We ran r2SCAN+rVV10 on zirconium pyrophosphate (ZrP2O7) (space group Pnnm) and found that its magnetic moment is 0.00 μB per atom.
We ran HSE06+D3 on stannite-type silver zinc tin sulfide and found that its formation energy is -0.47 eV per atom.
When a (210) slab of Al2Ta (space group Pnma) is calculated with r2SCAN, the surface energy is 1.75 J/m².
When NiTeO4 (space group P21/c) is calculated with r2SCAN+U, the volume is 11.0 Å³ per atom.